First-principles data

crystal & symmetry & system & theory & remark & result \\
\hline
TiMoSe4 & - & nanosheet & MS2 & - & work function φ 5.75 eV \\
hexagonal GeSiCSn & P63mc & substitutional indium impurity at the germanium site (In_Ge), 1 in 8 & MACE-MPA-0 (machine-learned potential) & - & substitution energy E_sub 0.94 eV \\
tetragonal perovskite PbTiO3 & - & substitutional aluminum impurity at the lead site (Al_Pb), 10% Al & DFT-PBE & - & lattice parameter along the a axis 3.846 Å; c lattice constant 4.780 Å; doped-site bond distance d_avg, averaged over the 4 nearest neighbours 1.806 Å; ΔV/V (per-atom volumes) 0.402 % \\
Mo2S3Se & C2/m & sheet, 3 layers & DFT (LDA) & doubtful & ionization potential 5.23 eV \\